DFT results

| formula | symmetry | theory | remark | energy of mixing from CdSnAs2 and CdSnP2 in the P-4m2 structure [meV/atom] |
|---|---|---|---|---|
| As1 Cd2 P3 Sn2 | #42 | MS-PBEl | - | 2.745 |
| As1 Cd1 P1 Sn1 | #24 | HSE06 | doubtful: it includes the strain energy of another functional's geometry | 2.273 |